Calculated properties

Q: What does HSEsol give for Ca₇Ag₁₆CdTe₁₆ in P3̄m1, trigonal?
A: The theoretical band gap with SOC is 0.34 eV, the density is 6.53 g/cc and the energy relative to the most stable decomposition products is 13 meV/atom.

Q: What does hybrid DFT (HSE06) give for In₇GaAl₈As₁₆ in P4̄, tetragonal?
A: The theoretical band gap with SOC is 1.48 eV.

Task: estimate the hybrid DFT (HSE06) result for AlTi₄Ge₂AsO₁₆ in Pmma, orthorhombic.
Answer: theoretical band gap with SOC 2.91 eV

Q: What does hybrid DFT (HSE06) give for Y₂₃Al₈RhO₄₈ in P1, triclinic?
A: The theoretical band gap with SOC is 3.67 eV.